First-principles data

orthorhombic CaLa3Pt2 (Pmc2_1)
functional: r²SCAN
energy of formation: -0.87 eV/atom

orthorhombic SrNiN (Pnma)
functional: r²SCAN
bulk modulus: 75 GPa